Calculated properties

PBEsol predicts that Ga-site Se in chalcopyrite GaAgTe2 (1 in 8) has an a of 6.274 Å, a unit-cell edge length c of 12.26 Å, an average distance from the dopant site to its 4 nearest neighbors of 2.877 Å and a relative variation of the volume per atom of 1.172 %.
PBEsol predicts that Lu substituting for Ti (11-fold site) in Ti2Sn (P63/mmc) (1 in 24) has an energy of substitution of 0.53 eV.
HSE06 predicts that a neutral Se vacancy (site 3 of 5) in a sheet of Pt4S3Se5 (36-atom cell) has a calculated largest eigenvalue gap in the neighborhood of the Fermi level of 0.879 eV and a calculated electronic gap between occupied and empty levels of 0.879 eV.
r²SCAN gives a neutral Y interstitial in Y4AlS3 (Cmmm) (32-atom cell) a density of states within about 0.4 eV of the Fermi energy of 0.394 states/eV per atom.
HISS predicts that a (100) slab of CuAg (P4/nmm) (8.5 Å film) has a work function Φ of 4.19 eV.
HSE06 gives a neutral missing Cl atom (2-fold site) in a sheet of ZnLiCl3 (40-atom cell) a calculated largest eigenvalue gap in the neighborhood of the Fermi level of 2.338 eV, a calculated electronic gap between occupied and empty levels of 1.730 eV, a M_tot per cell of 1 μ_B and a max. atomic spin moment ms of 0.106 μ_B.
PBEsol gives Ge substituting for Bi (next to 4 Au and 6 Sb) in In3Au4Sb3Bi2 (Cm) (1 in 6) an a of 8.184 Å, a unit-cell parameter b of 4.702 Å, a unit-cell edge length c of 15.94 Å, an average distance from the dopant site to its 10 nearest neighbors of 3.121 Å and a relative variation of the volume per atom of -1.470 %.
r²SCAN predicts that Al4InSb5 (I-4) has a hole effective mass mh* harmonically averaged over directions of 0.183 m_0.
PBEsol predicts that Pt4Cu (I4/m) has a density of states within about 0.2 eV of the Fermi energy of 1.264 states/eV per atom.
r²SCAN gives an atomically thin sheet of SiTe (R-3m) (3 layers) a density of states within about 0.2 eV of the Fermi energy of 0.101 states/eV per atom.
r²SCAN gives a neutral Ge antisite on the As site in BaGeAs2O8 (C2/m) (36-atom cell, from the pure elements) (remark: doubtful: two programs disagree under PBEsol) a defect formation energy of 1.19 eV.
PBEsol predicts that a neutral missing Ni atom in AlNiScO4 (Imma) (28-atom cell) (remark: not the ground state; doubtful) has a calculated largest eigenvalue gap in the neighborhood of the Fermi level of 1.056 eV.